Task: estimate the r2SCAN result for trigonal Ba3ZnNb2O9 (barium zinc niobium oxide) (P-3m1) (partner: Pd(001), face: (0 1 1)).
Answer: r²SCAN adhesion energy per unit area on palladium (001) 1.39 J m-2

Q: What does r2SCAN give for Sr2MgTeO6 (C2/m) (partner: Pd(001), face: (3 1 -1))?
A: The r²SCAN adhesion energy per unit area on palladium (001) is 1.06 J m-2, the ratio of work of adhesion to work of cohesion for the interface with Pd(001) (DFT-r2SCAN) is 0.30 and the γ_int with Pd(001) (r2SCAN) is 2.04 J m-2.